Computed values

DD-PBE0 on HSE06 geometries predicts that Ca on Hf's site next to Ta on Hf's site in monoclinic HfO2 (P21/c) (charge 0, spin 1/2, about C1 symmetry, nucleus: O with 2 Hf at 2.04 to 2.11 Å, 1 O at 2.12 Å and 1 Ca at 2.35 Å, with the most spin) (remark: this charge is never the stable one) has a ¹⁷O isotropic hyperfine coupling constant of -44.0 MHz, a ¹⁷O dipolar hyperfine coupling T (A∥ = a_iso + 2T) of -94.9 MHz, a ¹⁷O NQCC of -10.2 MHz and an atomic spin population (Voronoi partitioning) of 0.595 electrons. DFT-r2SCAN gives an O atom (bonded to 4 Zn; 3.24 Å from the defect) at an O vacancy holding two H (charge 0; as two H on metals; the missing O was bonded to 4 Zn; nearest metals Zn at 1.6 Å, Zn at 2.1 Å, Zn at 2.1 Å, Zn at 2.7 Å and Zn at 3.5 Å) in amorphous oxide of Ga and Zn in the atomic ratio 1:5 (remark: such values missed their lab check; a learned potential made the glass; includes a lasting rearrangement of the glass) a ¹⁷O quadrupole coupling constant (C_Q) of 1.03 MHz and a η_Q of 0.74. harmonic transition-state theory on optB88-vdW//rev-vdW-DF2 predicts that CO* → C* + O* over Al–Co-terminated CoAl(110) bearing 6.6 CO per nm² (lateral cell area: 0.91 nm²) (remark: the same calculation in rev-vdW-DF2 missed its lab check on clean surfaces' barriers; the layer rearranges into a higher form than its reference, and a lower one may exist; any barrier to entering the layer is left out) has a log10 of the reactive sticking coefficient at 300 °C, neglecting site blocking by the layer of -5.3. rev-vdW-DF2 gives the reaction Ru(CH2CHCHCH2)(PhEt)* → Ru(CH2CHCHCH)(PhEt)* + H* on Ru(10-15) precovered with 1.2 PhEt per nm² (1.69 nm² cell, PhEt: ethylbenzene) a stretched C-H bond length in the TS geometry (bond breaking) of 1.48 Å, a modulus of the imaginary harmonic frequency of the transition structure on a rigid slab of 868 cm^-1, a transition-state net Bader charge of the adsorbate of -0.88 e and a ZPE correction to the forward barrier of -0.11 eV. r²SCAN with HSE06 band edges gives interstitial Au in B-Nb2O5 (C2/c) (with the pure elements as reservoirs) (remark: a lower state may be missing; not checked against measurements) a midgap formation energy of 2.34 eV and a lowest-formation-energy charge state at midgap of 1 e. DFT-PBEsol gives (Ga, Gd) co-doped layered hexagonal AlN with 8.33% Ga and 8.33% Gd on the cation sites, layers held flat (0 GPa, Al40Ga4Gd4N48 quasirandom supercell, single configuration) (remark: not checked against measurements) a total energy relative to the wurtzite structure of 223.6 meV per formula unit. RPBE on rescaled r²SCAN geometries predicts that a free-standing [10-10] NW (diameter 1.49 nm) of WC (tungsten carbide) (#187) (84 atoms per unit cell, composition W42C42) (remark: this method missed its lab check on elements' work functions) has a Φ of 4.19 eV. DFT-r2SCAN gives an O atom (bonded to 3 Ga; 3.50 Å from the defect) at interstitial H (charge +1; as a hydroxyl; nearest metals Ga at 2.4 Å, Ga at 2.8 Å, Ga at 2.8 Å, Zn at 2.8 Å and Ga at 2.9 Å) in non-crystalline In–Ga–Zn oxide with [In]:[Ga]:[Zn] = 1:2:1 (remark: not checked against measurements; a learned potential made the glass; includes a lasting rearrangement of the glass; without the cell's charged background, about 0.2 eV higher per unit of positive charge; with the core hole its sign may differ) a ΔE_B(O 1s, initial state) with respect to the pristine-film O average of 0.36 eV and an initial-state O 1s core-level binding energy shift relative to the same atom in the defect-free structure of 0.12 eV. r²SCAN on HSE06 geometries gives a defect pair of a vanadium-on-Si substitution and an interstitial F atom in 4H-silicon carbide (4H polytype, charge +1, spin 1/2, on the quasi-cubic site of Si, about C1 symmetry, nucleus: C with 4 Si at 1.96 to 1.98 Å and 1 V at 2.14 Å, 2.14 Å from the atom with the most spin) (remark: in a test radical the isotropic part was over 25% off the all-electron value) a ¹³C Fermi contact term a of -1.42 MHz and a dipolar ¹³C hyperfine coupling constant T (A∥ = a_iso + 2T) of 4.12 MHz. PBEsol ΔSCF on r²SCAN+rVV10 geometries gives a Mo atom (bonded to 2 O and 2 Cl, and to O of the surface) of intact adsorbed MoO2Cl2 on AlN(0001) with 0.75 ML OH and 0.25 ML H2O together capping every top Al atom (1.00 nm⁻² coverage) (remark: not checked against measurements; the slab has an unscreened polarization field; the surface is metastable, as it has a lower form; less sure, as electrons probably drifted into a level that the hole pulls down; less sure for a transition metal in a compound) a Mo 3d5/2 XPS chemical shift vs. Mo bonded to 2 O and 2 Cl in MoO2Cl2 vapor of -1.96 eV. r²SCAN+rVV10 gives antipolar orthorhombic (Pbca) ZrO2 with uncompensated vacancies on 3.12% of the O sites (clamped to the polar phase's (111) plane at 0% biaxial strain, in its own lowest orientation, Zr32O62 cell) (remark: not checked against measurements) a shortest pseudocubic lattice parameter of 5.044 Å, an intermediate-length cell edge in the pseudocubic setting of 5.065 Å and a long-axis lattice parameter of the pseudocubic cell of 5.265 Å. rev-vdW-DF2//r²SCAN+rVV10 gives the reaction O-Fe(acac)2* + H2O → O-Fe(OH)(acac)* + Hacac (co-reactant's ligand exchange; following O-H* + Fe(acac)3 → O-Fe(acac)2* + Hacac; the grafted Fe is bonded to one O of the surface) on α-cristobalite SiO2(101) with single silanols (one OH per surface Si) at 4.9 per nm² (lateral cell area of 1.63 nm²) (remark: not checked against measurements) a pre-reaction adsorption energy, negative when bound of -0.77 eV, an E(separated products) − E(separated reactants) of 0.62 eV, a reaction energy from separated reactants to adsorbed products, before desorption of 0.08 eV and an E_des (product) of 0.54 eV. PBE0-D3(BJ)/SMD//B3LYP-D4 with 12 explicit outer waters gives the complexation equilibrium [Mn(H2O)6]²⁺ + Br⁻ ⇌ [MnBr(H2O)5]⁺ + H2O in water (remark: the same calculation in ωB97M-V/SMD missed its lab check; the method's mean absolute error on like measurements is 3.3 log units) a base-10 logarithm of the binding constant K at 25 °C of 0.2. r²SCAN ΔSCF predicts that an N atom (bonded to 6 Ta at 2.17 to 2.30 Å; 3.1 Å from the defect's centre; 2.2 Å into the electrode from the electrode's other outer plane) at an N vacancy (4.4 Å into the electrode from the electrode's outer plane) in a stack of TaN(001)/a-HfO2/TaN(001) MIM structure with 4.8 added oxygen atoms per nm² (remark: atoms' shifts narrowly missed their lab check; one small model of the interface; the stack has a lower, rebuilt form) has a Fermi-level-referenced N 1s binding energy (calibrated with one measured line) of 398.08 eV and a N 1s XPS peak shift on the binding-energy scale, measured from the mean position inside the defect-free electrode of 0.06 eV. rev-vdW-DF2 gives an ordered monolayer of the alcohol C10H5F17O (R-OH → RO* + H*, R = 1H,1H,2H,2H-perfluorodecyl, H* on a surface anion) on bare tetragonal SrTiO3(001), TiO2-ended (remark: not checked against measurements; a small difference, which magnifies errors) an energy change per molecule added on taking the packing density from 1.65 to 2.20 per nm² (negative if energy is released) of -1.2 eV and an energy change per molecule added on taking the packing density from 2.20 to 3.30 per nm² (negative if energy is released) of -1.7 eV. optB88-vdW//rev-vdW-DF2 gives the TiSi2(131) surface step SiBr2N(CH3)2(ad) → SiBrN(CH3)2(ad) + Br(ad) (Strukturbericht C54, Si/Ti-terminated, cell edges a < b < c) (remark: not checked against measurements; a bond is so stretched that an adsorbate may be little more than its pieces; a pose with a barely broken bond is lower) a ΔE_rxn (species adsorbed separately) of -0.56 eV. rev-vdW-DF2//r²SCAN+rVV10 predicts that RuCp2 adsorbed on fluorinated α-Al2O3(1-102), with 8.2 terminal F and 8.2 bridging F per nm² (non-dissociative adsorption, θ = 0.82 nm⁻²) (remark: not checked against measurements; the clean slab may have lower forms; the surface is metastable, as it has a lower form; a bond of the surface opens) has an E_ads (negative for stable adsorption) of -2.21 eV. DFT-r2SCAN predicts that an N dangling bond (backed by three Ga) with added F near the interface of SiO2 on the polar faces of GaN (1.1 Å into the GaN from interface 2, the N face, (000-1), of GaN against SiO2) (remark: one site in one model; the site was built around H, so may be tight; a lower structure may be missing; not checked against measurements) has a F binding energy, interstitial reference 4.9 Å into the GaN (positive = bound), E_F at the GaN midgap of 1.24 eV. rev-vdW-DF2 gives the reaction SiHCl3* → SiHCl2* + Cl* on Ni-terminated δ-Ni2Si(100) (b < a < c) with 22.9 Ni per nm² preadsorbed (lateral cell area: 1.05 nm²) (remark: this method missed its lab check on clean surfaces' barriers; an adsorbed state may be short-lived; it may split as it lands; the saddle is mainly another motion than the bond's breaking) a forward barrier E_a,fwd, referenced to the adsorbed reactant of 0.21 eV. r²SCAN+rVV10 gives the reaction Si-O + CH3OH → Si-OCH3 + H-O of one molecule with one Si-O bond in borophosphosilicate glass (BPSG) with 3 B and 2 P atoms per 14 Si atoms (Si28B6P4O75 cell) (at one 1.63 Å bond picked for a low transition state, with the attacked Si bonded to 4 O, and the leaving O to 1 P and 1 Si at an angle of 151° to the bond, with the molecule beside it, before it reacts) (remark: the glass is a bond-switching model) a separation between the Si under attack and the departing O of 1.64 Å, a separation between the Si under attack and the incoming molecule's O of 4.10 Å, a distance between the attacking molecule's oxygen and the transferring hydrogen of 0.98 Å and an interatomic distance between the departing O and the migrating H of 4.45 Å. HSE06 on r²SCAN geometries predicts that a Ga atom (bonded to 4 O; 3.07 Å from the defect) at an O vacancy holding one H (charge +1; as H on metal; the missing O was bonded to 2 In and 1 Ga; nearest metals In at 1.9 Å, In at 2.1 Å, Ga at 2.7 Å, Ga at 3.1 Å and Ga at 3.4 Å) in amorphous In-Ga-Zn oxide (In:Ga:Zn = 3:2:1) (remark: such values missed their lab check; a learned potential made the glass) has a NQCC C_Q for Ga-71 of -22.5 MHz. r²SCAN+rVV10 predicts that β-Si3N4(10-10) terminated by 4.5 NH2 and 4.5 NH per nm², after substitution of 3.0 NH2 per nm² by F (A = 1.32 nm² per surface cell) has a highest occupied state of the slab's upper half relative to the vacuum level of -5.55 eV and a LUMO energy of the top half of the slab with respect to the vacuum level of -0.97 eV. DFT-HSE06 predicts that a Ga dangling bond (backed by three N) with Ge in place of the Ga near the interface of SiO2 on the polar faces of Al0.25Ga0.75N (0.5 Å into the Al0.25Ga0.75N from interface 1, the metal face, (0001), of Al0.25Ga0.75N against SiO2) (remark: one site in one model; shallow levels aren't counted; the defect moves or rebonds away from this site; includes a wider rearrangement of the stack) has an equilibrium charge state with E_F = E_VBM of Al0.25Ga0.75N of 2 e and a stable charge state at the CBM of Al0.25Ga0.75N of 0.00 e. r²SCAN with a full core hole gives an O atom (neighbours Ga at 1.92 Å (which has 4 O), Ga at 1.97 Å (5 O), Ga at 1.98 Å (4 O), In at 2.43 Å (6 O)) in non-crystalline In–Ga–Zn oxide with [In]:[Ga]:[Zn] = 2:3:1 (melt-quench model no. 6, without defects, 1 eV smearing, energy calibration from the experimental ZnO peak position) (remark: such values missed their lab check; a learned potential made the glass) an O K-edge absorption threshold (taken at a cross-section of 0.25 Mb) of 532.99 eV, a centroid energy of the O K-edge absorption spectrum between 528 and 548 eV of 538.63 eV, an O K-edge XAS peak position (1st of 2 peaks) of 535.0 eV and an energy of the 2nd of 2 peaks in the O K-edge XANES of 538.9 eV.